Compound  Symmetry  Case  Theory  Remark  Result
Hg$_2$SnSiP$_4$  I$\bar{4}$  -  DFT (r2SCAN)  -  Debye temperature from elastic constants 291.4 K
MgCdSe$_2$  I$\bar{4}$2d  -  DD-RSH-CAM  -  calculated bandgap 2.95 eV
MgHg$_4$S$_5$  P6$_3$mc  -  r2SCAN-L  -  calculated bandgap 0.19 eV
Fe$_6$N  P$\bar{3}$1m  -  OFR2  doubtful: it includes the strain energy of another functional's geometry  enthalpy of formation 0.03 eV per atom
GaBiO  R$\bar{3}$m  -  hybrid DFT (HSE06)  -  calculated bandgap 0.00 eV
Zr$_3$Pt$_2$Si$_4$  C2/m  under biaxial strain of +1.5% in the (010) plane  DFT (r2SCAN)  -  lattice constant a 10.09 Å; lattice parameter b 3.984 Å; lattice parameter c 8.080 Å; crystallographic density D$_x$ 8.432 g/cm3; mean nearest-neighbour (NN) spacing 2.516 Å; shortest bond length from Pt to its first coordination sphere 2.350 Å
C$_4$H$_4$Cl$_2$HgN$_2$O  P2$_1$/c  under 4.5 GPa  r2SCAN+D3(BJ)  -  effective mass of electrons 1.53 m0
Ir$_2$CuAl  P4/mmm  -  DFT (PBEsol)  -  enthalpy of formation -0.36 eV per atom
MnAu$_6$Ag$_2$  C2/m  under biaxial strain of -1.2% in the (100) plane  DFT (LDA)  -  net magnetization 0.47 μB/atom
GdNi$_4$Ga$_2$Al  R$\bar{3}$m  -  HISS  -  density of states within about 0.2 eV of the Fermi energy 0.304 states/eV per atom; spin polarisation of the electronic states near the Fermi level -26.66 %; largest on-site spin moment 7.262 Bohr magnetons
Hg$_4$S$_2$SeTe  P3m1  -  DFT (r2SCAN)  -  crystallographic density D$_x$ 7.599 g/cm3; mean nearest-neighbour (NN) spacing 2.625 Å; lattice constant a 4.353 Å; lattice parameter c 28.57 Å; avg. NN distance at the Hg site (4 neighbors) 2.674 Å
CsRbSb2O5  P1  -  MS-PBEl  doubtful: it includes the strain energy of another functional's geometry  enthalpy of formation -1.47 eV per atom
TaW$_2$  Fd$\bar{3}$m  -  r2SCAN+rVV10  -  density of states within about 0.2 eV of the Fermi energy 0.758 states/eV per atom
BeCu$_2$GeS$_4$  I$\bar{4}$  under biaxial strain of -1.5% in the (001) plane  DFT (r2SCAN)  -  calculated bandgap 1.35 eV
TiMoAs2  Pmc21  +2% uniaxial strain along [001]  DFT (PBEsol)  -  density of states within about 0.2 eV of the Fermi energy 0.462 states/eV per atom; strain-induced change in total energy 3.368 meV atom⁻¹; uniaxial stress (+ tensile, − compressive) 3.262 GPa
ScHfNO$_2$  I2$_1$2$_1$2$_1$  under biaxial strain of +2% in the (001) plane  DFT (r2SCAN)  -  effective mass of electrons 0.72 m0
NbTa8  I4/mmm  -  PET-OMat-S (machine-learned potential)  -  Voigt–Reuss–Hill shear modulus 31.64 GPa; E$_{VRH}$ 89.82 GPa; single-crystal elastic constant C11 227.7 GPa; single-crystal elastic constant C12 164.6 GPa; single-crystal elastic constant C13 164.3 GPa; single-crystal elastic constant C33 228.1 GPa
SnCd$_5$S$_2$Se$_4$  C2/m  using the SnGe$_5$S$_2$Se$_4$ cell parameters  DFT (r2SCAN)  -  mean nearest-neighbour (NN) spacing 2.768 Å; avg. NN distance at the Cd site (6 neighbors) 2.840 Å
RbAg$_2$TlSe$_2$  P$\bar{3}$m1  P$\bar{3}$m1 atomic arrangement with 25% mixed pairs  DFT (LDA)  -  calculated bandgap 0.00 eV
SrPb$_5$Te$_6$  C2/m  -  MACE-MPA-0 (machine-learned potential)  -  mean atomic volume 36.0 Å^3/atom
Mg4CuGa  I422  -  DFT (LDA)  -  density of states within about 0.2 eV of the Fermi energy 0.363 states/eV per atom
Na$_2$CdSTe  P3m1  -  PBEsol+D3  -  directionally averaged hole effective mass (harmonic mean) 0.331 m0; Voigt–Reuss–Hill shear modulus 16.78 GPa; E$_{VRH}$ 43.52 GPa; single-crystal elastic constant C11 63.62 GPa; single-crystal elastic constant C12 33.49 GPa
Ta7Ni  I4/mmm  -  DFT (r2SCAN)  -  density of states within about 0.2 eV of the Fermi energy 0.710 states/eV per atom
Sr$_3$ScPt$_4$  P4/mmm  -  SevenNet-0 (machine-learned potential)  without LO-TO splitting  highest optical phonon frequency at Γ 189 1/cm